- CaMgP2O7 (C2): r2SCAN (remark: without LO-TO splitting) maximum zone-center phonon frequency (no LO-TO splitting) 1133 cm^-1
- tetragonal Ga2Rh2Sr (I4/mmm): r2SCAN resistivity ρ at 300 K 31.2 uOhm cm
- tetragonal B2CsOs2 (I4/mmm): r2SCAN magnetic moment 0.00 μB per atom
- monoclinic S3Se3Zr2 (Pm): HSE06 calculated band gap 1.27 eV
- tetragonal tungsten thiotetrabromide (I4), gap: HSE06: the Bethe-Salpeter equation (on r2SCAN's bands) S1 exciton binding energy (BSE) 1.138 eV, energy offset ΔE of the lowest optically bright exciton from the lowest singlet state 501 meV, total oscillator strength of the first bright excitonic transition 1.64 per nm³, f_osc (first bright exciton, optimal polarization) 2.5 per nm³, singlet–triplet energy gap ΔEST 634.5 meV
- orthorhombic AlBOs (Cmcm): time-dependent LDA main peak position of the TDDFT energy-loss function 24.4 eV
- tetragonal Ge2Sm2Zn (P4/mbm): r2SCAN crystallographic density Dx 7.60 g/cc, energy relative to the most stable decomposition products 87 meV atom⁻¹, density of states at the Fermi level 0.32 per eV per atom
- tetragonal InOsSc2 (P4/mmm), pair: In Os: a learned potential lowest two-atom swap energy from a machine-learned potential 0.93 eV, E(lowest other small-cell ordering) − E(this ordering) by MLIP 40 meV atom⁻¹
- LiIr(SO4)2 (C2/m): HSE06 calculated band gap 3.64 eV
- cubic rubidium magnesium hydride (Pm-3m): HSE06's gap, shifted by Allen-Heine-Cardona theory (r2SCAN) and a learned potential's expansion (of a structure that only it relaxed) 300 K electronic band gap with lattice vibrations treated in r²SCAN 2.59 eV
- monoclinic CuGe2Sc2 (C2/m): r2SCAN maximum magnetic moment on an individual atom 0.13 μB, net magnetization 0.05 T, abs(P(EF)) 22 %, energy gain of the FM state over the most stable alternative spin configuration 7.5 meV per magnetic atom
- trigonal HfN2SZr (P3m1): evGW0 calculated band gap 1.70 eV